Compound	System	Theory	Remark	Result
Ga-site vacancy close to the interface of SiO2 on the polar Al0.25Ga0.75N faces	site 5.8 Å inside Al0.25Ga0.75N from interface 1, where the metal face (0001) of Al0.25Ga0.75N meets SiO2, with 4 N nearest neighbours	HISS	one site in one model; a metastable level in HSE06; the defect moves or rebonds away from this site; an unsure charge correction; a broken-symmetry spin state; the same calculation in HSE06 missed its lab check	+3/0 CTL relative to the Al0.25Ga0.75N VBM 1.09 eV
O on N's site with added H near the interface of Si3N4 on the polar faces of Al0.25Ga0.75N	4.1 Å from interface 1 on the Al0.25Ga0.75N side, metal-face Al0.25Ga0.75N(0001) in contact with Si3N4	TASK	one site in one model; the passivant doesn't stay bonded at the defect; its depth differs with its charge; the same calculation in HSE06 missed its lab check	+2/0 CTL relative to the Al0.25Ga0.75N VBM 1.78 eV